Formula  Symmetry  System  Functional  Room-temperature resistivity [μΩ cm]
W<sub>2</sub>MoAl  P4<sub>2</sub>/mmc  -  r2SCAN  21.0
Sr<sub>2</sub>PdGa<sub>3</sub>  Pmm2  -  r2SCAN  35.0
WTiRh<sub>6</sub>  P-6m2  -  r2SCAN  13.8
RuSi  P21/c  on the lattice of CoSi  r2SCAN  17.9
ScZr<sub>2</sub>N<sub>3</sub>  P-3m1  -  r2SCAN  17.3
Zr<sub>2</sub>InZn  P4/mmm  -  r2SCAN  56.9
ZrIrIn<sub>5</sub>  P4/mmm  -  PBEsol  27.7
MoNi3  P63/mmc  -  r2SCAN  32.9